{"compound": "AlW2Mo3", "space_group": "Pm, monoclinic", "method": "PBEsol", "mean distance from W to its 8 nearest neighbours [Å]": 2.712, "mean distance from Al to its 8 nearest neighbours [Å]": 2.730}
{"compound": "Pt3Ge2", "space_group": "Cmcm, orthorhombic", "system": "(1 0 0) face, 3.5 Å film", "method": "PBE", "ionization energy [eV]": 4.99}
{"compound": "As2Se3 (arsenic(III) selenide)", "space_group": "C2/m, monoclinic", "system": "neutral Se vacancy (VSe) (site 1 of 3), 30-atom cell, As-rich", "method": "LDA", "remark": "doubtful: it includes the strain energy of another functional's geometry", "formation energy [eV]": 1.44}
{"compound": "Pb4CdTe5", "space_group": "I4/m, tetragonal", "system": "(1 1 0) face, 7.1 Å film", "method": "r²SCAN", "ionization energy [eV]": 4.52}